Calculated properties

Compound	Space group	System	Functional	Calculated energy gap [eV]
hexagonal LuIrSn (101̄0) surface	P6̄2m	12.9 Å film	HSE06	0.00